{"compound": "amorphous SiO2 with 4.1 OH per nm²", "system": "bis(dimethylamino)dimethylsilane adsorbed, 1.45 nm² cell", "method": "optB88-vdW//r²SCAN+rVV10", "remark": "not checked against measurements; one patch of a glass that a learned potential made; the slab has a lower form", "adsorption energy for molecular (undissociated) adsorption, negative if favourable [eV]": -1.45}
{"compound": "clean W(110)", "system": "tetrakis(dimethylamido)molybdenum adsorbed on a full inhibitor layer of bis(dimethylamino)dimethylsilane (bound by SiMe2(NMe2)2 → SiC4H12N* + C2H6N*; 1.3 per nm²), less one molecule per cell,, 1.48 nm² cell", "method": "optB88-vdW//r²SCAN+rVV10", "remark": "not checked against measurements; the inhibitors move aside, over an unknown barrier", "adsorption energy for molecular (undissociated) adsorption, negative if favourable [eV]": -2.70}